Sn-doped In2O3 (Ia-3, 4.8×10²⁰ cm⁻³, 1.56% of In sites substituted), periodic array of neutral dopants, site beside 6 O, at the undoped r2SCAN lattice, site symmetry -3 by r2SCAN (remark: the same calculation in HSE06 missed its lab check; another form is close in energy, and other methods may prefer it) -> change from spin-orbit coupling in the optical effective mass (undoped host with as many electrons in rigid bands) 0.0 %
Si (Fd-3m) doped with 0.463 at.% substitutional Sb (2.3×10²⁰ cm⁻³), periodic array of neutral dopants, at the undoped r2SCAN lattice by r2SCAN (remark: the same calculation in HSE06 missed its lab check) -> change from spin-orbit coupling in the optical effective mass (undoped host with as many electrons in rigid bands) 0.0 %